Calculated properties

AlB$_{4}$Sb$_{3}$As$_{2}$ [R3m], +2.25% uniaxial strain along [11-20], other dimensions held by DFT-PBEsol -> density of states within about 0.2 eV of the Fermi energy 0.265 states/eV per atom, strain energy 4.179 meV/atom, uniaxial stress (tension positive) 3.658 GPa
Ga3Al2PSb4 [R3m], -2.4% uniaxial strain along [11-20] by DFT-r2SCAN -> density of states within about 0.2 eV of the Fermi energy 0.019 states/eV per atom, strain energy 4.465 meV/atom, uniaxial stress (tension positive) -2.213 GPa
Ni$_{7}$Co [Fm$\bar{3}$m] by DFT-PBEsol -> density of states within about 0.2 eV of the Fermi energy 1.562 states/eV per atom, spin polarization P close to the Fermi level -80.60 %, maximum local spin moment 1.682 μB
VReS4 [Cm], at 4 GPa by r2SCAN+rVV10 -> density of states within about 0.2 eV of the Fermi energy 0.353 states/eV per atom
CuCoO$_{4}$ [Cmmm], on the lattice of IrCuO4 by r2SCAN-L -> density of states within about 0.2 eV of the Fermi energy 0.590 states/eV per atom, spin polarization P close to the Fermi level -42.10 %, maximum local spin moment 0.883 μB
FeCo2Ni5 [Cmmm] by HISS -> density of states within about 0.2 eV of the Fermi energy 0.280 states/eV per atom, spin polarization P close to the Fermi level -29.57 %, maximum local spin moment 3.328 μB
Ir7Al3 [C2/m], +2% biaxial strain in the (010) plane, other dimensions held by DFT-PBEsol -> density of states within about 0.2 eV of the Fermi energy 0.606 states/eV per atom, strain energy 20.86 meV/atom, mean in-plane stress σ$_{∥}$ (positive = tensile) 11.44 GPa
Ni$_{2}$CoNb$_{3}$Si$_{3}$ [P3m1] by WC (remark: doubtful: the average over energy may be far from the value at the Fermi level itself, and can even change the other way) -> density of states within about 0.2 eV of the Fermi energy 0.507 states/eV per atom
AlCdAg$_{6}$ [P4/mmm] by DFT-PBEsol -> density of states within about 0.2 eV of the Fermi energy 0.302 states/eV per atom
RhV$_{3}$Hf$_{2}$ [R$\bar{3}$m], -0.5% biaxial strain in the (0001) plane by OFR2 -> density of states within about 0.2 eV of the Fermi energy 0.629 states/eV per atom
MoCdN$_{2}$ [P6$_{3}$mc], -1.5% uniaxial strain along [0001] by DFT-PBEsol -> density of states within about 0.2 eV of the Fermi energy 0.136 states/eV per atom, strain energy 3.907 meV/atom, uniaxial stress (tension positive) -6.323 GPa
Mo$_{5}$V$_{4}$Al [P4/mmm], on the lattice of AlNb4Mo5 by DFT-PBEsol -> density of states within about 0.2 eV of the Fermi energy 1.189 states/eV per atom
W$_{2}$TaS$_{4}$Se$_{2}$ [P3m1], +1.5% biaxial strain in the (0001) plane by rev-vdW-DF2 -> density of states within about 0.2 eV of the Fermi energy 0.294 states/eV per atom, strain energy 6.293 meV/atom, mean in-plane stress σ$_{∥}$ (positive = tensile) 3.523 GPa
Li$_{6}$Si [R$\bar{3}$m] by DFT-HSE06 -> density of states within about 0.2 eV of the Fermi energy 0.200 states/eV per atom
LaCd$_{5}$Sr$_{4}$ [P4/mmm] by DFT-HSE06 -> density of states within about 0.2 eV of the Fermi energy 0.725 states/eV per atom
1T-platinum diselenide [P$\bar{3}$m1], +2.25% biaxial strain in the (0001) plane by rev-vdW-DF2 -> density of states within about 0.2 eV of the Fermi energy 0.290 states/eV per atom, average Fermi velocity 4.566 10⁵ m/s, strain energy 11.17 meV/atom, mean in-plane stress σ$_{∥}$ (positive = tensile) 3.842 GPa